Computed values

[B3LYP-D4/C-PCM] first intermediate in the aqueous cleavage of the Sn-O bond of Sn(OH)3-OGa(OH)2(H2O) (a cluster model of an oxide of In, Ga, Zn or Sn, such as IGZO or ITO) by HF with H3O⁺, 3 further explicit waters, etchant at 1 mol/L, its parts already together, a path on which the metal first binds the new group; at this point: with the bond whole and a new group other than water on the metal: angle θ between the newly formed bond and the bond to the leaving group (LG) = 86 degrees